LAK on r²SCAN geometries predicts that a Ga atom (bonded to 4 O; 2.90 Å from the defect) at an O vacancy with one H 3.7 Å away (charge -1; as H on metal; the missing O was bonded to 2 Ga and 1 Zn; the metals nearest to the vacant site are Zn at 1.4 Å, In at 1.9 Å, Zn at 2.3 Å, Ga at 3.0 Å and Zn at 3.3 Å) in amorphous In-Ga-Zn-O (In:Ga:Zn = 1:1:2) (remark: such values missed their lab check; a learned potential made the glass; metals trap two of the electrons, and in HSE06 such forms are almost never as stable as charge +1; the sign means little, as η is near 1) has a quadrupole interaction constant C_Q of the ⁷¹Ga nucleus of 11.4 MHz.
HSE06 on r²SCAN geometries predicts that a Ga atom (bonded to 5 O; 2.42 Å from the defect) at interstitial H (charge -1; as a hydroxyl; nearest metals In at 2.4 Å, Ga at 2.4 Å, Ga at 2.5 Å, Ga at 2.8 Å and Ga at 3.1 Å) in amorphous In-Ga oxide (In:Ga = 1:1) (remark: such values missed their lab check; a learned potential made the glass; it may ionize in a larger cell; metals trap two of the electrons, and in HSE06 such forms are almost never as stable as charge +1) has a quadrupole interaction constant C_Q of the ⁷¹Ga nucleus of 14.2 MHz.
LAK on r²SCAN geometries predicts that a Ga atom (neighbours O at 1.86, 1.87, 1.97 and 2.01 Å; H at 1.69 Å; nearest metal In at 3.19 Å; 1.69 Å from the defect) at an O vacancy holding one H (charge +1; as H on metal; the missing O was bonded to 3 In and 1 Ga; nearest metals Ga at 1.8 Å, In at 2.2 Å, In at 2.3 Å, In at 2.8 Å and Ga at 3.4 Å) in amorphous In-Ga-O with In:Ga = 3:1 (remark: such values missed their lab check; a learned potential made the glass) has a quadrupole interaction constant C_Q of the ⁷¹Ga nucleus of -18.1 MHz and an electric field gradient asymmetry parameter of 0.88.
DFT (r2SCAN) predicts that a Ga atom (bonded to 5 O at 1.89 to 2.06 Å) in amorphous In-Ga-Zn-O (In:Ga:Zn = 2:3:1) (melt-quench model no. 8, without defects) (remark: such values missed their lab check; a learned potential made the glass; the sign means little, as η is near 1) has a quadrupole interaction constant C_Q of the ⁷¹Ga nucleus of -7.1 MHz and an electric field gradient asymmetry parameter of 0.98.
HSE06 on r²SCAN geometries gives a Ga atom (bonded to 4 O at 1.85 to 1.90 Å) in amorphous Ga<sub>2</sub>O<sub>3</sub> (melt-quench model no. 8, without defects) (remark: such values missed their lab check; a learned potential made the glass) a quadrupole interaction constant C_Q of the ⁷¹Ga nucleus of -11.0 MHz.
LAK on r²SCAN geometries predicts that a Ga atom (with a share of the trapped electrons; neighbours O at 1.90, 1.92 and 2.12 Å; nearest metal Zn at 2.34 Å; 1.74 Å from the defect) at an O vacancy (charge 0; the missing O was bonded to 1 In, 1 Ga and 2 Zn; nearest metals Ga at 1.7 Å, Zn at 2.0 Å, In at 2.4 Å, Zn at 2.5 Å and Ga at 3.2 Å) in amorphous In-Ga-Zn-O (In:Ga:Zn = 3:2:1) (remark: such values missed their lab check; a learned potential made the glass) has a quadrupole interaction constant C_Q of the ⁷¹Ga nucleus of 31.0 MHz and an electric field gradient asymmetry parameter of 0.55.
DFT (r2SCAN) gives a Ga atom (bonded to 4 O; 2.06 Å from the defect) at an O vacancy with two H 2.7 and 4.2 Å away (charge +2; as one H on metal and a hydroxyl; the missing O was bonded to 3 Ga; the metals nearest to the vacant site are Ga at 2.0 Å, Ga at 2.1 Å, Ga at 2.4 Å, Ga at 2.8 Å and Ga at 3.4 Å) in amorphous Ga-Zn oxide (Ga:Zn = 5:1) (remark: such values missed their lab check; a learned potential made the glass) a quadrupole interaction constant C_Q of the ⁷¹Ga nucleus of 18.2 MHz and an electric field gradient asymmetry parameter of 0.55.
HSE06 on r²SCAN geometries gives a Ga atom (bonded to 4 O; 2.71 Å from the defect) at interstitial H (charge -1; as a hydroxyl; nearest metals Ga at 2.4 Å, Zn at 2.7 Å, Ga at 2.7 Å, Ga at 3.0 Å and Zn at 3.1 Å) in amorphous Ga-Zn-O with Ga:Zn = 2:1 (remark: such values missed their lab check; a learned potential made the glass; metals trap two of the electrons) a quadrupole interaction constant C_Q of the ⁷¹Ga nucleus of 8.2 MHz.
HSE06 on r²SCAN geometries gives a Ga atom (bonded to 4 O; 3.92 Å from the defect) at interstitial H (charge -1; as H on metal; nearest metals Zn at 1.8 Å, In at 1.8 Å, Zn at 3.2 Å, Ga at 3.4 Å and Ga at 3.7 Å) in amorphous In-Ga-Zn-O (In:Ga:Zn = 4:1:1) (remark: such values missed their lab check; a learned potential made the glass; usually not the lowest form at this charge; includes a lasting rearrangement of the glass) a quadrupole interaction constant C_Q of the ⁷¹Ga nucleus of 23.2 MHz.
LAK on r²SCAN geometries gives a Ga atom (bonded to 5 O; 3.38 Å from the defect) at an O vacancy with one H 2.9 Å away (charge -1; as H on metal; the missing O was bonded to 2 In, 1 Ga and 1 Zn; the metals nearest to the vacant site are Ga at 1.4 Å, In at 2.0 Å, In at 2.2 Å, Zn at 2.4 Å and Ga at 3.2 Å) in amorphous In-Ga-Zn-O (In:Ga:Zn = 3:1:1) (remark: such values missed their lab check; a learned potential made the glass; the structure isn't a minimum in HSE06; it may ionize in a larger cell; metals trap two of the electrons, and in HSE06 such forms are almost never as stable as charge +1) a quadrupole interaction constant C_Q of the ⁷¹Ga nucleus of -10.2 MHz.
DFT (r2SCAN) predicts that a Ga atom (bonded to 4 O; 3.09 Å from the defect) at an O vacancy holding one H (charge -1; as H on metal; the missing O was bonded to 3 Ga; nearest metals Ga at 1.6 Å, In at 2.2 Å, Ga at 2.3 Å, Ga at 2.9 Å and Ga at 3.4 Å) in amorphous In-Ga-O with In:Ga = 1:2 (remark: such values missed their lab check; a learned potential made the glass; metals trap two of the electrons, and in HSE06 such forms are almost never as stable as charge +1) has a quadrupole interaction constant C_Q of the ⁷¹Ga nucleus of 21.4 MHz and an electric field gradient asymmetry parameter of 0.77.
HSE06 on r²SCAN geometries gives a Ga atom (bonded to 4 O; 2.44 Å from the defect) at interstitial H (charge -1; as a hydroxyl; nearest metals Ga at 2.4 Å, Ga at 2.4 Å, Zn at 2.6 Å, Ga at 3.2 Å and Ga at 3.3 Å) in a-InGaZnO<sub>4</sub> obtained at a quenching rate of 3 K ps⁻¹ (remark: such values missed their lab check; a learned potential made the glass; it may ionize in a larger cell; metals trap two of the electrons, and in HSE06 such forms are almost never as stable as charge +1) a quadrupole interaction constant C_Q of the ⁷¹Ga nucleus of 19.7 MHz.
HSE06 on r²SCAN geometries predicts that a Ga atom (bonded to 5 O at 1.91 to 2.04 Å) in amorphous In-Ga-Zn-O (In:Ga:Zn = 1:4:1) (melt-quench model no. 5, without defects) (remark: such values missed their lab check; a learned potential made the glass) has a quadrupole interaction constant C_Q of the ⁷¹Ga nucleus of -11.7 MHz.
DFT (r2SCAN) predicts that a Ga atom (bonded to 5 O at 1.85 to 2.04 Å) in amorphous In-Ga-O with In:Ga = 1:5 (melt-quench model no. 3, without defects) (remark: such values missed their lab check; a learned potential made the glass) has a quadrupole interaction constant C_Q of the ⁷¹Ga nucleus of 12.1 MHz and an electric field gradient asymmetry parameter of 0.89.
DFT (r2SCAN) gives a Ga atom (bonded to 5 O; 3.15 Å from the defect) at interstitial H (charge -1; as a hydroxyl; nearest metals Zn at 2.7 Å, Ga at 2.7 Å, Ga at 2.9 Å, In at 2.9 Å and Ga at 3.2 Å) in amorphous In-Ga-Zn-O (In:Ga:Zn = 1:3:2) (remark: such values missed their lab check; a learned potential made the glass; metals trap two of the electrons, and in HSE06 such forms are almost never as stable as charge +1) a quadrupole interaction constant C_Q of the ⁷¹Ga nucleus of 12.7 MHz and an electric field gradient asymmetry parameter of 0.45.
DFT (r2SCAN) predicts that a Ga atom (bonded to 4 O at 1.84 to 1.91 Å) in amorphous In-Ga-Zn-O (In:Ga:Zn = 10:1:1) (melt-quench model no. 7, without defects) (remark: such values missed their lab check; a learned potential made the glass; the sign means little, as η is near 1) has a quadrupole interaction constant C_Q of the ⁷¹Ga nucleus of -12.8 MHz and an electric field gradient asymmetry parameter of 0.93.